Computed values

* Mo (110), bare, MoF6 adsorbed on a full inhibitor layer of 3-hexyne (bound by hexyne → C6H9* + ½ H2; 3.3 per nm²), less one molecule per cell,, 1.54 nm² periodic slab model: r²SCAN+rVV10 d_min(F_molecule–Mo_surface) 2.06 Å, z-position of the precursor Mo relative to the top heavy atom of the undisturbed layer -0.4 Å, net QTAIM (Bader) charge of the adsorbed species -1.68 e